Simulation summary

formula; symmetry; system; method; remark; result
Be3Hg2Se3Te2; Cm, #8; -; WC; doubtful: it includes the strain energy of another functional's geometry; ΔHf -0.4 eV atom⁻¹
Cd3Mg3S4Te2; P3m1, #156; -; HISS; -; conduction-band effective mass 0.22 mₑ
AuFe4Nb; F-43m, #216; using the ZrFe4Au cell parameters; MACE-MPA-0 (machine-learned potential); -; lowest ω_opt(Γ) (< 0 if imaginary) 97.50 1/cm
kesterite CZTS; -; uniaxial strain ε = +3% along [001]; WC; -; lowest ω_opt(Γ) (< 0 if imaginary) 73.73 1/cm